First-principles data

We ran r²SCAN+rVV10 on 1T-VSe₂ (P3̄m1, No. 164) and found that its mean Bader basin volume (V) is 9.7 Å³ and its mean Bader basin volume (Se) is 26.0 Å³.
When Ti4V3Cr5 (Amm2) is calculated with DFT (r2SCAN), the electrons per atom (filled shells, Ti 3d) is 2.8, the band centre from the Fermi level (filled shells, Ti 3d) is -1.10 eV, the electrons per atom (filled shells, V 3d) is 4.0, the band centre from the Fermi level (filled shells, V 3d) is -1.33 eV, the electrons per atom (filled shells, Cr 3d) is 5.3 and the band centre from the Fermi level (filled shells, Cr 3d) is -1.53 eV.
We ran DFT (r2SCAN) on pyrochlore Tm₂Sn₂O₇ and found that its electrons per atom (filled shells, Tm 5d) is 1.1, its band centre from the valence band top (filled shells, Tm 5d) is -2.60 eV, its electrons per atom (filled shells, Sn 5s) is 0.6, its band centre from the valence band top (filled shells, Sn 5s) is -6.26 eV, its electrons per atom (filled shells, Sn 5p) is 0.9 and its band centre from the valence band top (filled shells, Sn 5p) is -3.73 eV.
We ran DFT (r2SCAN) on Ca2AgAl (P21/m) and found that its colour CIELAB (L*) is 87, its colour CIELAB (a*) is -1, its colour CIELAB (b*) is 5 and its colour CIELAB (C*) is 5.
When Cr₄ZnC₂As (P6̄m2, No. 187) is calculated with DFT (r2SCAN), the field gradient Vzz (Zn) is -11.5 ×10²¹ V/m², the field gradient's asymmetry (Zn) is 0.00, the quadrupole coupling size (Zn) is 34.0 MHz, the highest NQR line (Zn) is 10.2 MHz, the field gradient Vzz (C) is 0.17 ×10²¹ V/m² and the field gradient's asymmetry (C) is 0.00.
When Sr3Ni6Sb4P2 (Immm) is calculated with DFT (r2SCAN), the states at the Fermi level is 0.63 per eV per atom.
When La₅SeS₄ (Immm, No. 71) is calculated with r²SCAN+rVV10, the nearest neighbours (La–S) is 2.91 Å and the nearest neighbours (La–Se) is 2.96 Å.
When Ca₅NbN₅ (Pbcm, No. 57) is calculated with DFT (r2SCAN), the field gradient Vzz (Nb) is -7.10 ×10²¹ V/m², the field gradient's asymmetry (Nb) is 0.20, the quadrupole coupling size (Nb) is 55.0 MHz and the highest NQR line (Nb) is 9.13 MHz.
When PdPtGe (P63mc) is calculated with DFT (r2SCAN) (remark: metallic, and in good metals electrons carry most of the heat), the electronic thermal conductivity by Wiedemann Franz at 300 K is 100 W/(m K), the bulk over shear modulus is 3.14, the longitudinal sound speed is 4.27 km/s, the transverse sound speed is 2.02 km/s, the mean sound speed is 2.27 km/s, the Debye temperature is 268 K and the minimum lattice thermal conductivity is 0.73 W/(m K).
When Sc4HfZn5 (P4/mmm) is calculated with DFT (r2SCAN), the mean Bader charge (Sc) is 1.45 e, the mean Bader charge (Hf) is 1.07 e and the mean Bader charge (Zn) is -1.37 e.
We ran DFT (r2SCAN) on Mg2NiAu (P4/mmm) and found that its states at the Fermi level per eV per atom of its element (Ni 3d) is 0.71 and its states at the Fermi level per eV per atom of its element (Au 5d) is 0.065.
When LuGeTe₃ (P3̄1m, No. 162) is calculated with r²SCAN+rVV10, the calculated band gap is 0.83 eV.